Compound  Space group  System  Method  Remark  Result
non-crystalline HfAl<sub>2</sub>O<sub>5</sub>  -  reaction Hf-O + NH3 → Hf-NH2 + H-O of one molecule with one Hf-O bond, one typical site: 2.12 Å bond, attacked Hf with 6 O neighbors, leaving O with 2 Al and 1 Hf neighbors, angles to the bond 117° and 132°  PBE0-D3(BJ) on r2SCAN+rVV10 geometries  the same calculation in r2SCAN+rVV10 missed its lab check on reaction energies; a learned potential made the glass; other bonds change too; the search is unsure in glasses with a metal; the attacked bond doesn't fully break  energy of the product minus that of the free molecule plus the empty glass 1.76 eV
In-Ga-Zn oxide (amorphous, 5:1:3 metal atomic ratio)  -  O atom (bonded to 4 In; 3.28 Å from the defect) at interstitial H (charge +1; as a hydroxyl; nearest metals Ga at 2.5 Å, In at 2.6 Å, In at 2.6 Å, In at 2.9 Å and In at 3.1 Å)  LAK on r2SCAN geometries  such values missed their lab check; a learned potential made the glass  ¹⁷O quadrupolar coupling constant C_Q 2.08 MHz
bulk GaAs (F-43m) in which 1.56% of the gallium sites are occupied by mercury (impurity density 3.4×10²⁰ cm⁻³)  -  regularly spaced neutral dopants, constrained to the pristine r2SCAN cell, no SO coupling  TASK on r2SCAN geometries  the same calculation in HSE06 missed its lab check  Burstein–Moss shift of the undoped host at the same hole concentration in the rigid-band approximation 0.284 eV; optical effective mass of the undoped host at the same hole concentration in the rigid-band approximation 0.385 m_0; unscreened plasma energy E<sub>p</sub> for an equal density of holes in the frozen band structure of the undoped crystal 1.11 eV
orthorhombic TiSi<sub>2</sub> (titanium disilicide)  Cmcm  C49 structure with a < c < b, shear stress on (010) along [001] only, all other components zero  r2SCAN  -  relative volume change at 1.4% shear strain 0.0 %; relative volume change at 3.5% shear strain 0.2 %; relative volume change at 7% shear strain 0.7 %; relative volume change at 10.5% shear strain 1.5 %; relative volume change at 14% shear strain 2.6 %; relative volume change at 17.5% shear strain 3.7 %
aqueous conversion of [Zr(C9H6NO)(OH)(H2O)4]²⁺ (distorted pentagonal bipyramidal, singlet, ligand bound by 1 phenolic O and 1 ring N) to [Zr(C9H7NO)(OH)2(H2O)5]²⁺ (dodecahedral, singlet, ligand bound by 1 phenolic O, protonated at ring N)  -  balanced by liquid water; ligand, in any protonation state: 8-hydroxyquinolinate  r2SCAN-D4/SMD//B3LYP-D4 with no outer waters  not checked against measurements  ΔG° at 25 °C 8.9 kJ/mol
V_Si near the Si<sub>3</sub>N<sub>4</sub>/Si(001) interface  -  site with 4 bonded Si neighbours, 5.4 Å into Si from interface 1  HSE06  one site in one model; one charge is only metastable; this method missed its lab check  energy level above the valence band of silicon for a vertical change of charge state from +1 to 0 0.24 eV; E<sub>rel</sub> (q: +1 → 0, after the vertical transition) 0.37 eV; mass-weighted displacement ΔQ between charge states +1 and 0 5.0 amu^½ Å
monoclinic ZrO2  P21/c  Nb on Zr's site next to interstitial H, charge +1, C1 symmetry, local vibrational mode: the highest of 2, mainly a stretch of O-H  RPBE at r2SCAN's lattice  -  harmonic vibrational frequency 3401 1/cm
cubic Al<sub>8</sub>SbAs<sub>7</sub>  F-43m  nitrogen interstitial, ordered structure, atoms exchanged with the bulk elements  rev-vdW-DF2 with HSE06 band edges  a lower state may be missing; not checked against measurements  formation energy with the Fermi level at midgap 1.25 eV; stable charge state q at midgap E<sub>F</sub> 0.00 e
(Si,Ti)-codoped HfO<sub>2</sub> in the non-polar Pbcn phase, with Si on 3.12% and Ti on 3.12% of cation sites  -  unstressed, disorder represented by a single Hf<sub>30</sub>SiTiO<sub>64</sub> quasirandom cell  r2SCAN+rVV10  -  cell volume per cation 35.67 Å3
GaN(0001) with three quarters of the topmost Ga atoms bearing OH and the remaining quarter bearing H<sub>2</sub>O  -  reaction O-H* + AlMe3 → O-AlMe2* + CH4 (first ligand exchange), 1.05 nm² supercell  r2SCAN+rVV10  other bonds change too; the polar slab has an unscreened field  zero-point energy correction to the activation energy from the adsorbed state -0.08 eV; ΔE<sub>ZPE</sub> of adsorption, prior to reaction 0.07 eV
pristine (1-102) facet of α-Al<sub>2</sub>O<sub>3</sub>  -  etch step (*F)2(*O)(*OH)2AlF → the surface without it + AlF3(g) (AlF3 leaving; once the site has reacted with 3 HF), cell area 1.22 nm²  r2SCAN+rVV10  not checked against measurements; it's only for a move to another site; other bonds change too; the saddle may be that of another motion  overall energy barrier (largest increase from any state to a subsequent one, including desorption) 4.37 eV
nitrided SiO<sub>2</sub> on the 4H-SiC{0001} faces  -  O atom (bonded to 2 Si at 1.58 to 1.69 Å with an angle of 145°; 2.3 Å from the defect's centre; 0.9 Å into the amorphous SiO2 from the interface at the C face (000-1) of 4H-SiC) at interstitial H (charge -1; 0.2 Å into the amorphous SiO2 from the interface at the C face (000-1) of 4H-SiC) in a stack  HSE06 ΔSCF  atoms' shifts narrowly missed their lab check; one small model of the interface; atoms move off their sites  E<sub>B</sub>(O 1s, with defect) − E<sub>B</sub>(O 1s, same atom without defect) -1.54 eV
the reaction Ir(CO)* → Ir* + CO* on Al/Ir-terminated IrAl(110) precovered with 6.8 Al(CH3) per nm²  -  1.02 nm² cell  RPBE//rev-vdW-DF2  the layer rearranges into a higher form than its reference, and a lower one may exist; the barrier may be too high, as the path starts above the reactants' lowest state  reverse activation energy relative to the separately adsorbed products 1.11 eV
4H-silicon carbide  -  complex formed by a chlorine substitutional on carbon and a nitrogen interstitial, 4H polytype, charge -1, spin 1/2, on the hexagonal site of C, about Cs symmetry, nucleus: C with 4 Si at 1.85 to 1.89 Å, 4.27 Å from the atom with the most spin, mean of 2 alike  DD-PBE0 on HSE06 geometries  -  ¹³C Fermi contact term a 14.6 MHz; axial component b of the carbon-13 hyperfine tensor (A∥ = a + 2b) 0.81 MHz; site spin magnetisation (Voronoi-cell integration) 0.010 electrons
In-Ga-Zn oxide (amorphous, 5:1:6 metal atomic ratio)  -  O atom (neighbours Zn at 1.94 Å (which has 4 O), Zn at 2.08 Å (5 O), In at 2.12 Å (6 O)), quenched, defect-free, sample ID 7, 1 eV broadening applied, energy calibrant: measured ZnO peak  r2SCAN with half a core hole  such values missed their lab check; a learned potential made the glass  oxygen K-edge XAS onset (0.25 Mb cross-section threshold) 531.40 eV; O K-edge XAS centroid (528–548 eV) 538.35 eV; oxygen K-edge absorption peak energy (1st of 5 peaks) 533.7 eV; photon energy of O K-edge absorption peak 2 of 5 537.2 eV; energy position of peak 3 of 5 in the O K-edge absorption spectrum 539.4 eV; oxygen K-edge absorption peak energy (4th of 5 peaks) 544.1 eV
Ge(100)-(2×1), with one OH and one H on each dimer, and every OH on the same side of the row, after replacing 3.1 OH per nm² by F  -  reaction OH(surface) + 1/2 F2(g) → F(surface) + 1/2 O2(g) + 1/2 H2(g), 1.28 nm² cell  RPBE//r2SCAN+rVV10  r2SCAN+rVV10 missed its lab check on metals  mean differential reaction energy over the range from zero to this coverage -0.66 eV
bare Ta(110)  -  ordered monolayer of the alkyne C20H38 (R-C≡CH → RCC* + ½ H2, R = octadecyl), 5.21 molecules per nm², 2 per cell  rev-vdW-DF2  this kind of calculation missed its lab check; such changes were mostly too negative  ΔWF upon coating -0.94 eV
cyclo[CCH<sub>2</sub>CHCHCCHCHCH]* on Rh(100)  -  -  rev-vdW-DF2  this method missed its lab check  reaction energy of formation from gaseous CH<sub>4</sub> and gaseous H<sub>2</sub> 6.94 eV
hexagonal lanthana  -  complex formed by a silicon substitutional on lanthanum and interstitial oxygen, charge -1, at a 4-fold site of O, C1 but nearly Cs symmetry, local vibrational mode: the highest of 5, mainly a stretch of Si-O  r2SCAN  its lab check passed, but had no case like this; the structure may be metastable in r2SCAN  harmonic vibrational frequency 905 1/cm; ¹⁸O-labelled mode wavenumber in the harmonic approximation (label replacing the ¹⁶O of the defect) 875 1/cm; harmonic LVM frequency ω with ³⁰Si instead of ²⁸Si as the defect Si atom 895 1/cm
(101)-oriented α-cristobalite SiO<sub>2</sub> with a single-silanol surface concentration of 4.9 × 10¹⁴ cm⁻²  -  O atom (in Cl2HO3Si; bonded to H and O; accepting an H bond from O, donating an H bond to O) of the adsorbed product of the step O-SiHCl2* + O3 → O-SiCl2(OOOH)* (earlier: SiHCl3 binds at O-H and loses Cl as HCl), 0.61 nm⁻² coverage  PBEsol ΔSCF on r2SCAN+rVV10 geometries  its lab check passed, but had no case like this; the product may have lower forms; less sure, as electrons probably drifted into a level that the hole pulls down  O 1s BE (vs. E<sub>vac</sub> of the adsorbate-free surface, one-point calibration to experiment) 539.68 eV; XPS chemical shift of O 1s from the substrate component 1.74 eV
transition state in the aqueous cleavage of the Ge-Si bond of Ge(OH)-Si at a corner of a ten-atom cage cut from silicon and capped with H, as on a (111) face, with Si elsewhere (a cluster model of SiGe) by water  -  3 further explicit waters, in pure water, direct path with no adduct; at this point: Ge-O forms, Ge-Si breaks and H transfer  ωB97M-V/SMD//B3LYP-D4  -  WBI of the Ge–Si bond to the leaving group 0.04; intrinsic atomic orbital partial charge on the central germanium atom 0.84 e; net atomic charge of the leaving Si from IAO population analysis -0.31 e; Wiberg index of the developing Ge···O bond 0.61
initially bare Si0.5Ge0.5(100), with buckled dimers (p(2×2)), after adsorbing 6.5 O per nm²  -  1.23 nm² cell  r2SCAN+rVV10  a rebuilt layer, which a real surface needn't reach; one random arrangement of the alloy  number of broken back bonds per cell 16
hydroxylated monoclinic HfO2(001), with 7.6 bridging OH per nm²  -  band of the antisymmetric Hf-O stretch of O bonded to two Hf and Mo (mixed with the Hf-O stretch of O bonded to two Hf and Mo; antisymmetric Mo-O stretch of O bonded to two Hf and Mo; the lower in wavenumber of 2 such; one mode per cell) at the reacting site after the step O-H* + O-MoO2Cl* → (O)2MoO2* + HCl (earlier: MoO2Cl2 binds at O-H and loses Cl as HCl), 1.1 nm² cell  r2SCAN+rVV10  the product may have lower forms  average bond length for the stretching mode 2.066 angstrom; Cartesian interatomic force constant along the bond 7.8 eV/Å²
SnGeSSe monolayer of the SnS structure type whose top side carries Ge and S and whose bottom side carries Sn and Se  -  PE phase, fully optimized cell  r2SCAN+rVV10  not checked against measurements  total energy minus that of the polar form 253.01 meV per 4-atom cell
the reaction CH2CN* → CHCN* + H* on Co/Si-terminated CoSi2(110)  -  -  rev-vdW-DF2  -  stretched C-H bond length in the TS geometry (bond breaking) 1.75 angstrom; rigid-slab imaginary frequency at the first-order saddle point, given as a positive number 735 1/cm; net Bader charge on the adsorbate in the activated complex -2.11 e; ZPE(TS) − ZPE(reactant state) -0.16 eV
a bilayer of MoSSe (S-Mo-Se from the bottom) on MoSSe (Se-Mo-S from the bottom) sliding from AbA BcB to AbA CaC stacking  -  at -4% biaxial strain, sites lettered from the bottom, anions in capitals  LDA  not checked against measurements  monolayer (1L) 2D stiffness C11 183.1 N/m; monolayer (1L) 2D stiffness C12 36.2 N/m
In<sub>2</sub>O<sub>3</sub>(111) (bixbyite, hydroxylated, 3.4 bridging OH/nm²)  -  band of the O-H stretch of weakly hydrogen-bonded OH bonded to three In (one mode per cell) at the reacting site after the step O-H* + HfCl4 → O-HfCl3* + HCl, 1.8 nm² surface cell  r2SCAN+rVV10  not checked against measurements; the product may have lower forms  absolute IR intensity A per cell (E-field perpendicular to the surface) 87 km/mol
InGaZnO4 (R3m) with Y on 11.1% of the Ga sites (1.4×10²¹ cm⁻³)  -  crystal with Ga and Zn in separate layers, periodic array of neutral dopants, at the undoped r2SCAN lattice, no spin-orbit coupling  r2SCAN  not checked against measurements  number of free carriers per dopant atom in the host bands 0.00
Pca2₁ ZrO<sub>2</sub> with 6.25% Lu on cation sites, compensated by vacancies on 1.56% of O sites  -  film orientation (111), biaxial strain -2%, one Zr<sub>30</sub>Lu<sub>2</sub>O<sub>63</sub> SQS, switching path: uniform, polar ↔ spacer layer swap  r2SCAN+rVV10  -  transition-state cell volume normalised by the number of cation sites 33.57 Å3; computed band gap E<sub>g</sub> (at the transition state) 4.02 eV
cubic gallium(III) phosphide  -  boron interstitial  r2SCAN with HSE06 band edges  a lower state may be missing; a charge may not be stable  (+/0) level relative to the valence band maximum 1.47 eV; (+/0) level's depth below the conduction band minimum 0.79 eV; (0/-) level relative to the valence band maximum 1.47 eV; (0/-) level's depth below the conduction band minimum 0.79 eV
adsorbed Ti monomer on compressively strained Al(111) (1.5%, biaxial)  -  -  transition-state theory on PBEsol with r2SCAN+rVV10's prefactor  not checked against measurements  hopping rate per path in the easiest direction at 25 °C 6.2e+10 s⁻¹; hopping rate per path in the easiest direction at 100 °C 1.3e+11 s⁻¹
elementary step SiClI<sub>3</sub>* + * → SiClI<sub>2</sub>* + I* on Mo<sub>5</sub>Si<sub>3</sub>(110) with Si termination  -  -  harmonic transition-state theory on optB88-vdW//rev-vdW-DF2  the same calculation in rev-vdW-DF2 missed its lab check on barriers  log10 k<sub>f</sub>(200 °C) in s⁻¹ 0.5; log10 k<sub>f</sub>(300 °C) in s⁻¹ 2.7; log10 k<sub>f</sub>(400 °C) in s⁻¹ 4.2; common logarithm of the rate constant of the back reaction in s⁻¹ per site, at 300 °C and unit coverages -2.3; log10 of the reaction probability per incident gas molecule at 300 °C 0.0